Crystal, Space group, Case, Method, Remark, Result
amorphous Ga-Zn oxide (Ga:Zn = 2:1), -, "Zn atom (neighbours O at 1.93, 1.96, 1.96 and 2.00 Å; H at 1.71 Å; nearest metal Ga at 2.88 Å; 1.71 Å from the defect) at interstitial H (charge 0; as H on metal; nearest metals Zn at 1.7 Å, Ga at 1.9 Å, Ga at 2.6 Å, Zn at 2.8 Å and Ga at 3.4 Å)", HSE06 on r2SCAN geometries, a learned potential made the glass; the structure isn't a minimum in HSE06; the isotropic part lacks core polarization; this form is never the stable one in HSE06, ⁶⁷Zn isotropic hyperfine parameter A_iso -41.8 MHz; smallest-magnitude ⁶⁷Zn A-tensor principal component -21.8 MHz; ⁶⁷Zn HFC tensor principal value of intermediate magnitude -44.8 MHz; principal value of A(⁶⁷Zn) with the largest magnitude -58.9 MHz
zinc-blende SiGe, F-43m, "C on Si's site next to interstitial H, an ordered alloy, charge 0, spin 1/2, about C3v symmetry, nucleus: Ge with 1 H at 2.16 Å and 3 Si at 2.35 Å, with the most spin", DD-PBE0 on HSE06 geometries, -, local spin population from Voronoi analysis 0.384 electrons
SiMe3(NMe2) adsorbed on bare bixbyite In2O3(111), -, "coverage 0.56 per nm², intact", r2SCAN+rVV10, -, shortest adsorbate–surface N–In distance 2.44 Å; largest change in Si-N bond length on adsorption 0.098 Å; largest change in C-N bond length on adsorption 0.030 Å; largest change in Si-C bond length on adsorption -0.011 Å
reaction H2O* + O* → 2 OH* on Si-terminated hexagonal MoSi2(10-11), -, -, harmonic transition-state theory on RPBE//rev-vdW-DF2, -, "log10 of the site-normalized forward rate constant in s⁻¹ at unit coverages, 200 °C 10.0; log10 of the site-normalized forward rate constant in s⁻¹ at unit coverages, 300 °C 10.4; log10 of the site-normalized forward rate constant in s⁻¹ at unit coverages, 400 °C 10.6; log10 of the reverse rate coefficient in s⁻¹ per surface site at 300 °C, for unit coverages of the reacting species 5.3"